Tl2In3P3S3 (Pm); r2SCAN; lowest optical phonon at the zone centre (negative if imaginary): 24.07 cm⁻¹